Within r2SCAN-D4//ωB97X-D3(BJ), the gas-phase dissociative ionization e⁻ + Hf(SiH3)(OMe)3 → Hf(SiH3)(OMe)2 + OCH3⁺ (rearranged) + 2 e⁻ (remark: not checked against measurements) is found to have a thermochemical threshold energy at 0 K of 12.68 eV.
Within harmonic transition-state theory on r2SCAN+rVV10//rev-vdW-DF2, the surface step CH<sub>3</sub>N(C)CHCN(CH<sub>2</sub>)CH<sub>3</sub>* + O* → CH<sub>3</sub>N(C)CHCN(CH)CH<sub>3</sub>* + OH* on the (0001) face of cobalt (remark: the same calculation in rev-vdW-DF2 missed its lab check on barriers) is found to have a log10 of the backward rate constant in s⁻¹ (300 °C, per site at unit coverages) of 5.0.
Within rev-vdW-DF2 on r2SCAN+rVV10 geometries, the reaction Si-O + H2O → Si-OH + H-O of one molecule with one Si-O bond in Na<sub>2</sub>Si<sub>2</sub>O<sub>5</sub> in the amorphous state (avg. over 3 typical bond sites) (remark: the same calculation in r2SCAN+rVV10 missed its lab check on reaction energies; a learned potential made the glass; the search is unsure in glasses with a metal; at some sites the attacked bond doesn't fully break; at some sites it includes a lasting rearrangement of the glass) is found to have a reaction energy (from the free gas and the empty glass, negative if favourable) of 0.16 eV.
dissociative electron attachment to gas-phase Al(SiH<sub>3</sub>)Cl producing AlCl⁻ and SiH<sub>3</sub> was studied in ωB97M-V//ωB97X-D3(BJ) (remark: not checked against measurements), where its thermochemical threshold energy at 0 K equals 0.86 eV.
the reaction of Ni(CH<sub>2</sub>CHCH<sub>2</sub>)<sub>2</sub> with HCl to form Ni(CH<sub>2</sub>CHCH<sub>2</sub>)Cl and CH<sub>3</sub>CHCH<sub>2</sub> in the gas phase was studied in ωB97M-V//ωB97X-D3(BJ) (remark: this method missed its lab check on activation energies), where its activation enthalpy at 298 K (from separated reactants, singlet path) equals 40.7 kJ/mol.
The reaction O-H* + Hf(MeCp)2Me(OMe) → O-Hf(MeCp)2Me* + MeOH (Hf(MeCp)2Me(OMe) = methoxo(methyl)bis(methylcyclopentadienyl)hafnium) at a full inhibitor layer of bis(dimethylamino)dimethylsilane (bound by SiMe2(NMe2)2 + H* → SiC4H12N* + C2H7N; 1.7 per nm²), less one molecule per cell, on amorphous HfO2 with 6.7 OH per nm² (1.19 nm² cell, gas at 10 Pa) was studied in transition-state theory on ωB97M-V//r2SCAN+rVV10 (remark: not checked against measurements; a spectator ligand has slipped on or left its metal; one patch of a glass that a learned potential made; with estimated vibrations), where its log10 of the reverse rate constant in s⁻¹ (250 °C) equals 10.2.
Within rev-vdW-DF2, Sb_Ga in free-standing monolayer GaTe (remark: such values missed their lab check) is found to have a transition level above valence band (0/-1) of 1.63 eV, a transition level below conduction band (0/-1) of -0.18 eV, a transition level relative to the vacuum level (0/-1) of -3.87 eV, a transition level above valence band (-1/-2) of 2.07 eV, a transition level below conduction band (-1/-2) of -0.62 eV and a transition level relative to the vacuum level (-1/-2) of -3.43 eV.
Within LAK on r2SCAN geometries, a Zn atom (bonded to 4 O at 1.98 to 2.01 Å) in amorphous Ga-Zn oxide (Ga:Zn = 1:2) (defect-free, quenched sample 2) (remark: such values missed their lab check; a learned potential made the glass) is found to have a quadrupole coupling C_Q of ⁶⁷Zn of -15.7 MHz.